Calculated properties

A Fe<sub>Al</sub> center in corundum (aluminum(III) oxide) (substituted fraction x = 1/16) was studied in vdW-DF2 (remark: doubtful: it includes the strain energy of another functional's geometry), where its energy of substitution equals 4.8 eV. I substituting for Te (next to 2 In, 1 La and 3 Sr) in Sr2LaInTe4 (space group P2/m) (1 in 16) was studied in PET-OMat-S (machine-learned potential), where its energy of substitution equals -0.1 eV.